Calculated properties

Compound & Space group & System & Method & Remark & γ_surf [J m⁻²] \\
\hline
rhombohedral Al4BeNiO8 & R-3m, no. 166 & (01-12) slab & r2SCAN+U & may be polar & 1.83 \\
triclinic CuKLa2Mo4O16 & P1, no. 1 & (10-1) slab & r2SCAN meta-GGA & perhaps lowered by a distortion & 0.61 \\
rhombohedral CeO4Th & R-3m, no. 166 & (10-14) slab & r2SCAN meta-GGA & - & 0.90 \\
tetragonal Bi2CuPb2 & P4bm, no. 100 & (100) slab & r2SCAN meta-GGA & - & 0.29 \\